Computed values

With rev-vdW-DF2, we obtain for a single Mo adatom on monolayer MoS2 under 3% of biaxial tension (remark: the same calculation in r2SCAN+rVV10 missed its lab check on barriers; assumes that the spin changes freely along the path) a hopping diffusion barrier in the easiest direction of 2.013 eV. With PBEsol, we obtain for an isolated W adatom on Cu(110) (remark: the same calculation in r2SCAN+rVV10 missed its lab check on barriers; the adatom is metastable, as it's lower once it enters or rearranges the surface; functionals disagree on its spin) a hopping diffusion barrier in the easiest direction of 0.106 eV, a hopping diffusion barrier in the second easiest direction of 2.198 eV and a barrier for exchange with a surface atom of 0.106 eV. With RPBE, we obtain for a single Mo adatom on one layer of pseudomorphic Ag on W(110) (remark: not checked against measurements; the clean slab's structure differs between functionals; the added element's arrangement is assumed) a hopping diffusion barrier in the easiest direction of 0.169 eV. With r2SCAN+rVV10 in VASP, we obtain for a single Si adatom on Si(111), with one H on each top Si atom (remark: this method missed its lab check on barriers; it has partly or wholly broken a bond of the surface) a hopping diffusion barrier in the easiest direction of 1.233 eV. With RPBE, we obtain for an isolated Ag adatom on Pt(111) (remark: the same calculation in r2SCAN+rVV10 missed its lab check on barriers) a hopping diffusion barrier in the easiest direction of 0.100 eV. With r2SCAN+rVV10, we obtain for a single Mo adatom on 1 ML pseudomorphic Ir/Rh(111) (remark: not checked against measurements; the program warned about an electronic state; the slab's magnetism may be an artefact; the added element's arrangement is assumed) a hopping diffusion barrier in the easiest direction of 0.533 eV. Calculations on a single Cu adatom on a pseudomorphic Cu monolayer on Ir(111) with r2SCAN+rVV10 (remark: not checked against measurements; the added element's arrangement is assumed) yield a hopping diffusion barrier in the easiest direction of 0.105 eV. With RPBE, we obtain for an isolated Ti adatom on Mo(110) (remark: the same calculation in r2SCAN+rVV10 missed its lab check on barriers) a hopping diffusion barrier in the easiest direction of 0.330 eV. With RPBE, we obtain for an isolated S adatom on Ru(0001) (remark: the same calculation in r2SCAN+rVV10 missed its lab check on barriers) a hopping diffusion barrier in the easiest direction of 0.464 eV. Calculations on an isolated Co adatom on Au(111) with RPBE (remark: the same calculation in r2SCAN+rVV10 missed its lab check on barriers) yield a hopping diffusion barrier in the easiest direction of 0.081 eV. Calculations on a single Ru adatom on a coherently strained Mo bilayer on a substrate of Ta(110) with r2SCAN+rVV10 (remark: not checked against measurements; the added element's arrangement is assumed) yield a hopping diffusion barrier in the easiest direction of 0.626 eV. Calculations on a single molybdenum adatom on Co(0001) whose surface layer is a quarter Ga with r2SCAN+rVV10 (remark: not checked against measurements; the added element's arrangement is assumed) yield a hopping diffusion barrier in the easiest direction of 0.448 eV and a barrier for exchange with a surface atom of 1.099 eV.